DFT results

At the DFT-HSE06 level, a (110)-oriented Ti2ZnAl surface [P4/mmm] (3.9 Å film) shows a DOS within ~0.2 eV of EF of 1.077 states/eV per atom. At the DFT-PBEsol level, a (11-20)-oriented RhPt3 surface [R-3m] (5.5 Å film) shows a DOS within ~0.2 eV of EF of 1.819 states/eV per atom. At the vdW-DF3-opt2 level, the (110) surface of V2MoPd [P4/mmm] (10.8 Å film) shows a DOS within ~0.2 eV of EF of 1.093 states/eV per atom. According to HSE12+SOC, the (100) surface of BaZn2AlSn [I4mm] (11.5 Å film) has a DOS within ~0.2 eV of EF of 0.240 states/eV per atom. At the DFT-r2SCAN level, a (10-10)-oriented UPtAl surface [P-62m] (17.8 Å film) shows a DOS within ~0.2 eV of EF of 0.929 states/eV per atom, a degree of spin polarisation around EF of 42.34 % and a largest local spin magnetic moment μ_spin of 2.646 μ_B. At the DFT-r2SCAN level, a (100)-oriented HfTiBi surface [Pnma] (10.9 Å film) shows a DOS within ~0.2 eV of EF of 0.843 states/eV per atom. At the r2SCAN+rVV10 level, CoPdGe2Si2 [R3m] shows a DOS within ~0.2 eV of EF of 0.211 states/eV per atom. According to optB88-vdW, the (10-10) surface of Ca2Pd6Sb3 [P-62m] (6.6 Å film) has a DOS within ~0.2 eV of EF of 0.705 states/eV per atom. At the DFT-HSE06 level, a (110)-oriented NbMnFeAl surface [F-43m] (4.2 Å film) shows a DOS within ~0.2 eV of EF of 0.334 states/eV per atom, a degree of spin polarisation around EF of 27.66 % and a largest local spin magnetic moment μ_spin of 3.647 μ_B. According to r2SCAN+SOC, the (101) surface of La5In3 [I4/mcm] (13.8 Å film) has a DOS within ~0.2 eV of EF of 1.013 states/eV per atom. At the DFT-r2SCAN level, Pt2Ag3 [P42/m] shows a DOS within ~0.2 eV of EF of 0.447 states/eV per atom. At the DFT-PBEsol level, a (110)-oriented HfTiMoCo surface [F-43m] (4.4 Å film) shows a DOS within ~0.2 eV of EF of 1.178 states/eV per atom. At the vdW-DF3-opt2 level, a (10-10)-oriented film of Mg3RhCu2In3 (about 13 Å thick (on the ordered crystal's own axes), with Cd for the outermost In) shows a DOS within ~0.2 eV of EF of 0.434 states/eV per atom. According to HISS, a (11-20)-oriented La2IrAg surface [R-3m] (4.2 Å film) has a DOS within ~0.2 eV of EF of 0.504 states/eV per atom. According to DFT-PBEsol, a (110)-oriented Mg4In3Ga2 surface [C2/m] (8.0 Å film) (remark: doubtful: the cells may differ in a second way, such as a distortion that only some of them made, so their differences needn't come from the stated change) has a DOS within ~0.2 eV of EF of 0.409 states/eV per atom. At the r2SCAN+rVV10 level, a (100)-oriented CoNi2Au3Sn6 surface [C2/m] (6.3 Å film) (remark: doubtful) shows a DOS within ~0.2 eV of EF of 0.745 states/eV per atom.